Calculated properties

Calculations on In4Se5S (Pm, no. 6) (at the lattice parameters of Sc4Se5S) with PET-MAD-S 1.6 (machine-learned potential) (remark: without LO-TO splitting) yield a maximum zone-center phonon frequency (no LO-TO splitting) of 307 cm^-1.

With DFT-HSE06, we obtain for In2GaN3 (P3m1, no. 156) a calculated band gap of 0.96 eV.

With DFT-r2SCAN, we obtain for MgZn2Ge3As6 (C2, no. 5) a Zn–neighbour distance averaged over the 4 closest atoms of 2.436 Å.

Calculations on Ga4As3P (P-43m, no. 215) with DFT-r2SCAN yield a calculated density of 5.024 g/cm3, an avg. NN distance rNN of 2.409 Å, a unit-cell edge length a of 5.611 Å, a P–neighbour distance averaged over the 4 closest atoms of 2.388 Å and an As–neighbour distance averaged over the 4 closest atoms of 2.444 Å.

With DFT-PBEsol, we obtain for Zr4Si2CN (P-3m1, no. 164) (-1.5% biaxial strain parallel to (0001)) a lowest optical phonon frequency at Γ (imaginary shown as negative) of 86.78 cm^-1.

Calculations on B2PSb (R3m, no. 160) (under an applied pressure of 8 GPa) with DFT-r2SCAN yield a lowest optical phonon frequency at Γ (imaginary shown as negative) of 153.0 cm^-1, an average κL at room temperature of 209.0 W/mK, a 300 K lattice thermal conductivity (LTC) transverse to the c axis of 228.9 W/mK, a c-axis component of the lattice thermal conductivity tensor at room temperature of 169.1 W/mK and an isotopically pure lattice thermal conductivity κ_pure at room temperature, averaged over x, y and z of 268.9 W/mK.

With PET-OMat-S (machine-learned potential), we obtain for CaIrCoSi2 (I-4m2) a G_VRH of 81.10 GPa, a Hill-averaged Young's modulus of 200.5 GPa, a c11 of 235.0 GPa, a c12 of 86.83 GPa, a c13 of 74.41 GPa and a c33 of 202.0 GPa.

Calculations on InAlB2SbP3 (Pmm2, no. 25) with BLYP yield a calculated band gap of 0.00 eV.